DFT results

r2SCAN+U gives CoAlB2O6 [R-3] (temperature: 300, grain: 20) a r²SCAN+U Boltzmann transport lattice thermal conductivity κ_lat along [001] at 300 K of 40.93 W m-1 K-1.
r2SCAN+U gives Cu5Cs3O4 [C2/m] (temperature: 300) a r²SCAN+U Boltzmann transport lattice thermal conductivity κ_lat along [001] at 300 K of 0.49 W m-1 K-1.
r2SCAN+U predicts that Cu3CsO2 [P-3m1] (temperature: 300) has a r²SCAN+U Boltzmann transport lattice thermal conductivity κ_lat along [001] at 300 K of 0.50 W m-1 K-1.
r2SCAN+U predicts that BeAlTiO3(BO3) [R3] (temperature: 300) has a r²SCAN+U Boltzmann transport lattice thermal conductivity κ_lat along [001] at 300 K of 13.79 W m-1 K-1.
r2SCAN+U gives TaV2O6(PO4) [P4/n] (temperature: 300) a r²SCAN+U Boltzmann transport lattice thermal conductivity κ_lat along [001] at 300 K of 1.71 W m-1 K-1.
r2SCAN+U predicts that BeWO4 [I41/amd] (temperature: 300, grain: 20) has a r²SCAN+U Boltzmann transport lattice thermal conductivity κ_lat along [001] at 300 K of 20.16 W m-1 K-1.
r2SCAN+U predicts that CuRbO2 [Cmcm] (temperature: 300) has a r²SCAN+U Boltzmann transport lattice thermal conductivity κ_lat along [001] at 300 K of 12.64 W m-1 K-1.
r2SCAN+U predicts that Cu2SrO2 [I41/amd] (temperature: 300) has a r²SCAN+U Boltzmann transport lattice thermal conductivity κ_lat along [001] at 300 K of 3.02 W m-1 K-1.
r2SCAN+U gives CuBO2 [I-42d] (temperature: 300) a r²SCAN+U Boltzmann transport lattice thermal conductivity κ_lat along [001] at 300 K of 10.78 W m-1 K-1.
r2SCAN+U gives TiHf2O6 [P42/mnm] (temperature: 300) a r²SCAN+U Boltzmann transport lattice thermal conductivity κ_lat along [001] at 300 K of 10.21 W m-1 K-1.
r2SCAN+U predicts that V2TiO7 [Pna21] (temperature: 300) has a r²SCAN+U Boltzmann transport lattice thermal conductivity κ_lat along [001] at 300 K of 1.58 W m-1 K-1.
r2SCAN+U gives Cs2CuAuO2 [P42/mnm] (temperature: 300) a r²SCAN+U Boltzmann transport lattice thermal conductivity κ_lat along [001] at 300 K of 1.19 W m-1 K-1.
r2SCAN+U gives NiLi2O3 [C2/m] (temperature: 300) a r²SCAN+U Boltzmann transport lattice thermal conductivity κ_lat along [001] at 300 K of 8.16 W m-1 K-1 and a gain in phonon thermal conductivity at 300 K with a single isotope per element (r2SCAN with a Hubbard U) of 2.1 %.
r2SCAN+U predicts that TiPt2O6 [P42/mnm] (temperature: 300) has a r²SCAN+U Boltzmann transport lattice thermal conductivity κ_lat along [001] at 300 K of 36.55 W m-1 K-1.
r2SCAN+U gives TiW18O38 [P3] (temperature: 300, grain: 50) a r²SCAN+U Boltzmann transport lattice thermal conductivity κ_lat along [001] at 300 K of 16.24 W m-1 K-1 and a fraction of bulk lattice thermal conductivity retained at a grain size of 50 nm (300 K, r2SCAN+U) of 24 %.
r2SCAN+U predicts that Pt2NiCdO6 [Cmmm] (temperature: 300) has a r²SCAN+U Boltzmann transport lattice thermal conductivity κ_lat along [001] at 300 K of 56.95 W m-1 K-1 and a gain in phonon thermal conductivity at 300 K with a single isotope per element (r2SCAN with a Hubbard U) of 3.0 %.